formula	system	theory	remark	ΔETS relative to the clean surface (gas-phase reference for both) [eV]
reaction Ru(Me-amd)2(CO)2* → Ru(Me-amd)2(CO)* + CO* on Ru(0001) precovered with 5.0 O per nm²	1.59 nm² cell, Me-amd: N,N'-dimethylacetamidinate	rev-vdW-DF2	this method missed its lab check on clean surfaces' barriers; the clean surface was searched harder than the layer	1.10